DFT results

Q: What does r²SCAN+rVV10 with HSE06 band edges give for Cd on the Zn site in ordered Cd₀.₇₅Zn₀.₂₅Se (space group P4̄3m) (in the growth regime where the defect forms most readily)?
A: The formation energy (charge 0, Fermi level at VBM) is -0.03 eV.

Task: estimate the HSE06 result for the (101̄0) surface of Al₂(HPO₃)₃ (aluminum phosphite) (space group P6₃/m) (terminated by H over P, from the bulk band edges).
Answer: EA -0.13 eV

Task: estimate the r2SCAN result for a dilute Si solute in Mg5Pd2 (space group P63/mmc) (remark: it replaces Mg; with a chemical potential of -0.11 eV for the replaced atom).
Answer: solution energy referenced to the solute's elemental chemical potential -0.52 eV

Q: What does r2SCAN give for a VBiCa₂O₆(010) slab (space group Cmc2₁) (terminated by a half-occupied layer of O over VO, from the bulk band edges)?
A: The EA is 3.67 eV.

Q: What does r2SCAN give for the Sr–Ga complex (Sr_Zr–Ga_Zr) in monoclinic zirconia?
A: The E(d = 4.56 Å) − E(nearest pair) for q = -3 (lowest found) is 0.38 eV.

Q: What does r2SCAN give for a HfCa₄N₄(011̄) slab (space group P1̄) (terminated by Ca over N)?
A: The energy of the lowest unoccupied surface state below the CBM is 0.56 eV and the direction-averaged surface stress (tensile positive) is 0.8 N/m.

Task: estimate the HSE06 result for a H interstitial in PdAg₂BaF₆ (space group C2/m).
Answer: (1+/0) donor level above the valence band 1.86 eV, (1+/0) donor level below the conduction band 1.43 eV, (0/1−) acceptor level above the valence band 3.29 eV and (0/1−) acceptor level below the conduction band 0.00 eV

Q: What does r2SCAN give for a Zr₃Sb(110) slab (space group I4̄) (terminated by Zr over Zr and ZrSb)?
A: The surface energy γ is 1.45 J/m2.

Q: What does HSE06 give for Cl substituting for O in WOF₄ (tungsten oxytetrafluoride) (space group I4) (remark: further charges may be stable)?
A: The (1+/0) donor level above the valence band is 4.06 eV and the (1+/0) donor level below the conduction band is 2.22 eV.

Q: What does r2SCAN give for Ge on Al's site next to a vacancy of N in wurtzite AlN (space group P63mc) (remark: Ge_Al–v_N(-4) may not be converged; a lower state of Ge_Al–v_N(-3) may be missing)?
A: The (3−/4−) transition level above the valence band is 4.90 eV.

Task: estimate the HSE06 result for N substituting for O in inverse spinel magnesium orthostannate (space group Imma) (crystallographic site 8i, (x, y, z) = (0.23, 0.25, 0.0)).
Answer: (1+/0) donor level above the valence band 0.79 eV, (1+/0) donor level below the conduction band 3.69 eV, (0/1−) acceptor level above the valence band 2.42 eV and (0/1−) acceptor level below the conduction band 2.06 eV

Q: What does r²SCAN+rVV10 give for AuAsS (space group Pca2₁)?
A: The computed E_g^dir is 0.87 eV and the computed E_gap with SO coupling is 0.52 eV.